Formula	Symmetry	System	Method	Remark	Result
triclinic ordered In₀.₇₅Ga₀.₂₅Te₀.₇₅Se₀.₂₅	P1, triclinic	-	PBEsol	-	lattice constant a 4.247 Å; lattice constant b 7.258 Å; lattice constant c 7.354 Å; density 6.793 g/cm³; mean distance to the nearest neighbour 2.912 Å; mean distance from Se to its 6 nearest neighbours 2.894 Å
orthorhombic GeTi₃	Cmcm, orthorhombic	-	r2SCAN	-	lattice constant a 6.089 Å; lattice constant b 9.201 Å; lattice constant c 4.562 Å; density 5.620 g/cm³; mean distance to the nearest neighbour 2.692 Å; mean distance from Ti to its 11 nearest neighbours 2.817 Å
Ti6PtSn	Pm-3	-	r2SCAN	-	lattice constant a 5.118 Å
trigonal PtS₃SeTi	P3m1, trigonal	substitutional P impurity at the S site (P_S) (site 3 of 3), 1/12 substitution	r2SCAN+D3(BJ)	-	lattice constant a 3.538 Å; lattice constant c 10.66 Å; mean distance from the doped site to its 3 nearest neighbours 2.460 Å; change in volume per atom -3.059 %
orthorhombic MoO₃Y	Pnma, orthorhombic	-	HSE06	not the ground state	lattice constant a 5.769 Å; lattice constant b 7.837 Å; lattice constant c 5.395 Å; density 6.340 g/cm³; mean distance to the nearest neighbour 2.128 Å; shortest distance between two atoms 2.099 Å
tetragonal Al₂NbPt₃	P4/mmm, tetragonal	-	r2SCAN	-	lattice constant a 2.829 Å; lattice constant c 11.19 Å; density 13.58 g/cm³; mean distance to the nearest neighbour 2.676 Å; shortest distance between two atoms 2.635 Å
rhombohedral MgO₈S₂Sr	R3̄, rhombohedral	substitutional N impurity at the O site (N_O) (3-fold site), 1/24 substitution	HSE06	-	lattice constant a 4.825 Å; lattice constant c 21.61 Å; mean distance from the doped site to its nearest neighbour 1.568 Å; change in volume per atom 0.878 %
Ta3Nb5C6Si2	P3m1	-	r2SCAN	-	lattice constant a 3.191 Å; lattice constant c 22.69 Å
trigonal molybdenum monophosphide	P3m1, trigonal	substitutional Fe impurity at the Mo site (Fe_Mo), 1/18 substitution	r2SCAN	-	lattice constant a 3.229 Å; lattice constant c 3.178 Å; mean distance from the doped site to its 6 nearest neighbours 2.417 Å; change in volume per atom -0.511 %
Sr2CdSb2	Cmc21	-	HSE06	-	lattice constant a 4.769 Å; lattice constant b 17.94 Å; lattice constant c 7.971 Å; density 5.174 g/cm³; mean distance to the nearest neighbour 3.068 Å; shortest distance between two atoms 2.873 Å
InGa3AlSb5	Cm	-	PBEsol	-	lattice constant a 7.603 Å; lattice constant b 4.390 Å; lattice constant c 18.10 Å
lacunar spinel AlS₈V₄	F4̄3m, cubic	substitutional Se impurity at the S site (Se_S) (4-fold site), 1/16 substitution	r2SCAN	-	lattice constant a 9.744 Å; mean distance from the doped site to its 4 nearest neighbours 2.552 Å; change in volume per atom 3.481 %